First-principles data

r²SCANh predicts that sodium lithium gold oxide (Na4LiAu3O4) (No. 8) has an E_f of -1.11 eV atom⁻¹. r²SCAN+rVV10 gives caesium dicyanamide (CsC2N3) (No. 189) a density ρ of 3.47 g/cm3, an E_hull (compound itself excluded from the hull) of 7 meV/atom and a cohesive energy E_c of 5.37 eV atom⁻¹.